Computed values

With DFT-HSE06, we obtain for the (001) facet of Ir2NiO6 in P42/mnm, No. 136 (18.5 Å film) (remark: doubtful: it includes the strain energy of another functional's geometry) an E_surf of 1.77 J/m². With PBEsol+DMFT, we obtain for a neutral lithium vacancy (V(Li)) in LiFeO3 in R-3, No. 148 (40-atom cell) a max. long-lived d moment (PM state) of 2.766 μB and a max. instantaneous d moment of 3.050 μB. With DFT-HSE06, we obtain for K4TlInCl6 in C2/m, No. 12 a bulk modulus B of 18 GPa. Calculations on a lead-on-niobium substitution (Pb(Nb)) in wolframite indium niobate (1 in 4) with DFT-r2SCAN yield an energy of substitution of 9.29 eV. Calculations on the (11-20) surface of YSeF in P63/mmc (7.9 Å film) with DFT-PBEsol yield an ionization potential of 5.47 eV. Calculations on a (110) film of CoGaGe (about 10 Å thick (on the ordered crystal's own axes)) with DFT-r2SCAN yield a mean density of states in a window of roughly ±0.2 eV centred on EF of 0.629 states/eV per atom. Calculations on the (001) facet of calcium nitride hydride in Fd-3m, No. 227 (12.5 Å film) with DFT-HSE06 yield an E_surf of 0.62 J/m². Calculations on Ni2In3Sn in Pn-3m, No. 224 with DFT (LDA) yield an atomic volume of 18.6 Å^3/atom. Calculations on a niobium-on-rhodium substitution (Nb(Rh)) in CsCl-type RhIn in Pm-3m, No. 221 (1 in 16) with DFT (LDA) yield a mean density of states in a window of roughly ±0.4 eV centred on EF of 0.525 states/eV per atom. With MACE-MPA-0 (machine-learned potential), we obtain for a neutral barium vacancy (V(Ba)) in Ba4ScBi3O12 in Im-3m, No. 229 (40-atom cell, from the pure elements) (remark: doubtful: the cell's symmetry or starting geometry may have kept it from a lower structure) an E_f of 6.25 eV. With SevenNet-0 (machine-learned potential), we obtain for Ca6CuPd2Au3 in Cmmm, No. 65 a vt (polycrystal) of 1.665 km s⁻¹ and a Debye temperature from elastic constants of 194.5 K. With BLYP, we obtain for the (11-20) surface of Sc4IrCoNi2 in R-3m (11.1 Å film) an E_vac − EF of 2.97 eV.